Computed values

crystal; method; remark; result
gas-phase reaction [BMe2(NH2)]2 → 2 BMe2(NH2); ωB97M-V//PBE0-D3(BJ); not checked against measurements; "Δ_dissH(298 K) 43.6 kJ mol⁻¹; Gibbs free energy of reaction at 298 K and 1 bar -21 kJ mol⁻¹; Gibbs free energy of reaction at 500 K and 1 bar -64 kJ mol⁻¹; Gibbs free energy of reaction at 700 K and 1 bar -106 kJ mol⁻¹"
gas-phase reaction [Be(NEt2)2]2 → 2 Be(NEt2)2; ωB97M(2)//PBE0-D3(BJ); not checked against measurements; Δ_dissH(298 K) 206.9 kJ mol⁻¹
gas-phase reaction [AlH2I]2 → 2 AlH2I; r²SCAN-D4//PBE0-D3(BJ); not checked against measurements; Δ_dissH(298 K) 133.7 kJ mol⁻¹
the gas-phase reaction [Mo(NEtMe)4]2 → 2 Mo(NEtMe)4; PBE0-D3(BJ); "not checked against measurements; the dimer is a loose pair"; "Δ_dissH(298 K) 28.7 kJ mol⁻¹; reaction entropy at a temperature of 298 K and a pressure of 1 bar 183 J/(mol K)"
gas-phase reaction [AlH3]2 → 2 AlH3; CCSD(T)//PBE0-D3(BJ); not checked against measurements; Δ_dissH(298 K) 145.0 kJ mol⁻¹
gas-phase reaction [SbI3]2 → 2 SbI3; ωB97M-V//PBE0-D3(BJ); "not checked against measurements; the dimer is a loose pair"; "Δ_dissH(298 K) 31.2 kJ mol⁻¹; Gibbs free energy of reaction at 298 K and 1 bar -20 kJ mol⁻¹; Gibbs free energy of reaction at 500 K and 1 bar -60 kJ mol⁻¹; Gibbs free energy of reaction at 700 K and 1 bar -100 kJ mol⁻¹"
the gas-phase reaction [Zr(SH)4]2 → 2 Zr(SH)4; ωB97M-V//PBE0-D3(BJ); not checked against measurements; "Δ_dissH(298 K) 144.2 kJ mol⁻¹; Gibbs free energy of reaction at 298 K and 1 bar 78 kJ mol⁻¹; Gibbs free energy of reaction at 500 K and 1 bar 34 kJ mol⁻¹; Gibbs free energy of reaction at 700 K and 1 bar -9 kJ mol⁻¹"
gas-phase reaction [ZnClI]2 → 2 ZnClI; r²SCAN-D4//PBE0-D3(BJ); not checked against measurements; Δ_dissH(298 K) 93.9 kJ mol⁻¹
gas-phase reaction [Zn(OEt)2]2 → 2 Zn(OEt)2; r²SCAN-D4//PBE0-D3(BJ); not checked against measurements; Δ_dissH(298 K) 163.3 kJ mol⁻¹
gas-phase reaction [AlH2(SMe)]2 → 2 AlH2(SMe); r²SCAN-D4//PBE0-D3(BJ); not checked against measurements; Δ_dissH(298 K) 188.8 kJ mol⁻¹
gas-phase reaction [CuMe]2 → 2 CuMe; CCSD(T)//PBE0-D3(BJ); not checked against measurements; Δ_dissH(298 K) 135.0 kJ mol⁻¹
gas-phase reaction [ZnF2]2 → 2 ZnF2; CCSD(T)//PBE0-D3(BJ); not checked against measurements; Δ_dissH(298 K) 141.9 kJ mol⁻¹